1. a-InGaZnO4 (low density, 5.53 g/cc), O atom (bonded to 2 In and 1 Zn; 2.87 Å from the defect) at an O vacancy holding one H (charge +1; as H on metal; the missing O was bonded to 2 In and 1 Zn; nearest metals In at 2.1 Å, In at 2.1 Å, Zn at 2.7 Å, Zn at 3.6 Å and Zn at 3.6 Å): DFT-r2SCAN (remark: not checked against measurements; a learned potential made the glass; without the cell's charged background, about 0.2 eV higher per unit of positive charge; with the core hole its sign may differ) O 1s XPS binding energy shift (initial-state approximation) referenced to the mean of all O sites in the defect-free film -0.23 eV, defect-induced initial-state shift in the O 1s binding energy of the same atom 0.18 eV